Pb2SeTe (space group R-3m) (-1.5% (0001) biaxial strain) was studied in r2SCAN, where its out-of-plane strain normal to (0001) equals 1.565 %.
AgI6InNaY (space group R3) (-1% (0001) biaxial strain) was studied in HSE06, where its out-of-plane strain normal to (0001) equals 1.117 %.
Mg4S3Se2Zn (space group R3m) (+0.5% (0001) biaxial strain) was studied in r2SCAN, where its out-of-plane strain normal to (0001) equals -0.361 %.
Within r2SCAN, Al4GaInP6 (space group P3m1) (-3% (0001) biaxial strain) is found to have an out-of-plane strain normal to (0001) of 1.584 %.
MnNi3Ga2 (space group P-3m1) (-0.75% biaxial strain in the (0001) plane) was studied in r2SCAN, where its out-of-plane strain normal to (0001) equals 0.469 %.
PbSb2O6-type calcium metaantimonate (-3% (0001) biaxial strain) was studied in PBEsol, where its out-of-plane strain normal to (0001) equals 3.183 %.
GaSb3Se4Te2 (space group R3m) (-0.8% (0001) biaxial strain) was studied in r²SCAN+rVV10, where its out-of-plane strain normal to (0001) equals 0.872 %.
Within r²SCAN+D3(BJ), InAlS3 (space group R3m) (+0.75% biaxial strain in the (0001) plane) is found to have an out-of-plane strain normal to (0001) of -0.663 %.
Within r²SCAN+rVV10, Mo2Se5Te3Ti2 (space group P3m1) (+1% (0001) biaxial strain) is found to have an out-of-plane strain normal to (0001) of -0.553 %.
NaH3N3C3O3Cl (space group R3m) (-0.75% biaxial strain in the (0001) plane) was studied in r2SCAN, where its out-of-plane strain normal to (0001) equals 0.806 %.
Within HSE06+D3, HfPtS4 (space group P-3m1) (-1% (0001) biaxial strain) is found to have an out-of-plane strain normal to (0001) of 0.759 %.
Cl6CsInK2 (space group R3) (+2% (0001) biaxial strain) was studied in r2SCAN, where its out-of-plane strain normal to (0001) equals -2.694 %.
AlSiS (space group R-3m) (+1.5% biaxial strain in the (0001) plane) was studied in r²SCAN+D3(BJ), where its out-of-plane strain normal to (0001) equals -1.025 %.
Within r2SCAN, HfV2Rh9 (space group P-3m1) (+1.6% biaxial strain in the (0001) plane) is found to have an out-of-plane strain normal to (0001) of -0.844 %.
Within r2SCAN, LaPSeSr (space group R3m) (-0.8% (0001) biaxial strain) is found to have an out-of-plane strain normal to (0001) of 0.633 %.
Cu3Rh2 (space group R-3m) (+0.5% (0001) biaxial strain) was studied in r2SCAN, where its out-of-plane strain normal to (0001) equals -0.381 %.
Within r2SCAN, CsRbTeF6 (space group P3) (+1% biaxial strain in the (0001) plane) is found to have an out-of-plane strain normal to (0001) of -0.991 %.
Within r2SCAN, Al3In2N5 (space group R3m) (-1% (0001) biaxial strain) is found to have an out-of-plane strain normal to (0001) of 0.461 %.
4H-tin(IV) sulfide (+1.5% (0001) biaxial strain) was studied in r²SCAN+D3(BJ), where its out-of-plane strain normal to (0001) equals -1.130 %.
Al3CuGaInO8 (space group R3m) (-0.5% (0001) biaxial strain) was studied in HSE06, where its out-of-plane strain normal to (0001) equals 0.358 %.
W2GaC (space group R3m) (+1.2% biaxial strain in the (0001) plane) was studied in r2SCAN, where its out-of-plane strain normal to (0001) equals -1.400 %.
Ba3O2P2Se6 (space group P-3m1) (+0.75% (0001) biaxial strain) was studied in r2SCAN, where its out-of-plane strain normal to (0001) equals -0.374 %.
Within r2SCAN, cadmium cyanamide (CdCN2) (space group R-3m) (+1% (0001) biaxial strain) is found to have an out-of-plane strain normal to (0001) of -0.598 %.
Within HSE06, Al5As3InP3 (space group P3m1) (-2% (0001) biaxial strain) is found to have an out-of-plane strain normal to (0001) of 1.062 %.